First-principles data

With transition-state theory on HSE06-D3(BJ)//r2SCAN+rVV10, we obtain for the reaction [C2H3O2]* + MoOCl4 → Cl* + [C2H3O2]MoOCl3 at a full inhibitor layer of acetic acid (bound by AcOH + OH* → C2H3O2* + H2O; 3.4 per nm²) on OH-terminated amorphous SiO2 (4.1 OH nm⁻²) (10 Pa gas pressure, 1.45 nm² cell) (remark: not checked against measurements; an unconfirmed saddle; one patch of a glass that a learned potential made; the slab has a lower form; with estimated vibrations) an Arrhenius activation energy Ea with the adsorbed state as initial state, T = 400 °C of 1.98 eV, a decadic logarithm of the rate coefficient in s⁻¹ for reaction out of the adsorbed state at 400 °C of -1.6, a log10 kr (reverse reaction, kr in s⁻¹) at 400 °C of 3.9 and a log10 of the reaction probability per surface collision at 400 °C of -11.6.